DFT results

| Formula | Case | Functional | Remark | Result |
|---|---|---|---|---|
| bare GaN(10-10) | Cl atom (bonded to Cl, and to Ga of the surface) of intact adsorbed Cl2, coverage 1.01 per nm² | r2SCAN ΔSCF on r2SCAN+rVV10 geometries | not checked against measurements; at best metastable, as a reacted form is lower | Cl 2p3/2 BE shift due to initial-state effects (reference: Cl attached to one Cl in an isolated Cl2 molecule) -0.16 eV |
| pristine β-Si3N4(0001) | Cl atom (bonded to Ta; Cl-Ta 2.22 Å) of intact adsorbed TaCl5, adsorbed at an areal density of 0.67/nm² | r2SCAN ΔSCF on r2SCAN+rVV10 geometries | not checked against measurements; the surface is metastable, as it has a lower form; partly dissociated, with a bond stretched by over 18% | initial-state contribution to the Cl 2p3/2 core-level shift relative to Cl bonded to Ta in gaseous TaCl5, a mean over 5 such atoms 1.01 eV |
| bare hexagonal La2O3(0001) | Cl atom (in ClH2Si; bonded to Si, and to La of the surface) of reacted SiH2Cl2 (split into ClH2Si (on La and O) and Cl (on La)), coverage 0.83 per nm² | r2SCAN ΔSCF on r2SCAN+rVV10 geometries | not checked against measurements; other products may be lower | initial-state contribution to the Cl 2p3/2 core-level shift relative to Cl bonded to Si in gas-phase SiH2Cl2 -0.81 eV |